Simulation summary

PET-OMat-S (machine-learned potential) gives NiPdGe2 in Pmn2_1, orthorhombic (remark: without LO-TO splitting) a highest-frequency Γ mode without LO–TO splitting of 254 cm-1.
PBEsol gives TiMoSi2 in P-6m2, hexagonal (remark: without LO-TO splitting) a highest-frequency Γ mode without LO–TO splitting of 427 cm-1.
EAM (force field) gives TiMoFe2 in P4/mmm, tetragonal (remark: without LO-TO splitting) a highest-frequency Γ mode without LO–TO splitting of 270 cm-1.
PBEsol gives TiTaSi2 in P-6m2, hexagonal (remark: without LO-TO splitting) a highest-frequency Γ mode without LO–TO splitting of 417 cm-1.
MEAM (force field) predicts that MnFe5 in C2/m, monoclinic (remark: without LO-TO splitting) has a highest-frequency Γ mode without LO–TO splitting of 279 cm-1.
SevenNet-l3i5+D3(BJ) (machine-learned potential) gives CuAlNCl in P3m1, trigonal (remark: without LO-TO splitting) a highest-frequency Γ mode without LO–TO splitting of 686 cm-1.
MACE-MPA-0 (machine-learned potential) predicts that SnSi2Ge3 in P3m1 (remark: without LO-TO splitting) has a highest-frequency Γ mode without LO–TO splitting of 315 cm-1.
SevenNet-l3i5 (machine-learned potential) gives PdNi3 in P2_1/m, monoclinic (remark: without LO-TO splitting) a highest-frequency Γ mode without LO–TO splitting of 257 cm-1.
PBE predicts that AuCuSn8 in C222 (remark: without LO-TO splitting) has a highest-frequency Γ mode without LO–TO splitting of 145 cm-1.
PBEsol gives FeSeS in Pmn2_1, orthorhombic (remark: without LO-TO splitting) a highest-frequency Γ mode without LO–TO splitting of 412 cm-1.
PET-MAD-S 1.6 (machine-learned potential) gives NbW2CN2 in P-6m2, hexagonal (remark: without LO-TO splitting) a highest-frequency Γ mode without LO–TO splitting of 549 cm-1.
PET-OMat-S+D3(BJ) (machine-learned potential) gives Cd5HgSe3Te3 in Cm, monoclinic (remark: without LO-TO splitting) a highest-frequency Γ mode without LO–TO splitting of 180 cm-1.
PET-OMat-S (machine-learned potential) predicts that PtCuSn2 in Pnnm, orthorhombic (remark: without LO-TO splitting) has a highest-frequency Γ mode without LO–TO splitting of 234 cm-1.
MACE-MPA-0 (machine-learned potential) gives Fe5Ni2 in C2/m (remark: without LO-TO splitting) a highest-frequency Γ mode without LO–TO splitting of 221 cm-1.
PET-OMat-S (machine-learned potential) predicts that Li2Zn2PAs in R3m, rhombohedral (remark: without LO-TO splitting) has a highest-frequency Γ mode without LO–TO splitting of 378 cm-1.
MACE-MPA-0 (machine-learned potential) predicts that Cu2NiSn in Pmn2_1, orthorhombic (remark: without LO-TO splitting) has a highest-frequency Γ mode without LO–TO splitting of 206 cm-1.